YScIn2N4(11-20) surface in R-3m, #166, 8.3 Å thick film by DFT-PBEsol -> mean NN distance 2.214 Å, film thickness (nucleus to nucleus) 6.835 Å, separation of the closest pair of atoms 2.075 Å